r2SCAN molecular dynamics gives one impact of a neutral 6.8 eV Xe atom on Pt(111) without adsorbates (θi = 30° from the normal, impact parameters b1 = 0.83 Å and b2 = 1.94 Å (both top-layer Pt), Ts = 0 K, at F_max on the projectile) (remark: one trajectory, not a mean) a force F exerted on the projectile of 14.7 eV/Å, an internuclear distance between the projectile and the closest Pt atom of 2.11 Å, a projectile depth below the topmost host atom (negative if above) of -1.76 Å and a projectile's kinetic energy of 1.41 eV.
r2SCAN molecular dynamics gives one impact of a neutral 8 eV He atom on W(100) without adsorbates (incident along the normal, on a line that passes 1.19 Å from W at the top and 1.11 Å from W 1.5 Å below the top, slab at 0 K, at the moment of the greatest force on the projectile) (remark: one trajectory, not a mean) a force F exerted on the projectile of 13.4 eV/Å, an internuclear distance between the projectile and the closest W atom of 1.43 Å, a projectile depth below the topmost host atom (negative if above) of -0.70 Å and a projectile's kinetic energy of 4.01 eV.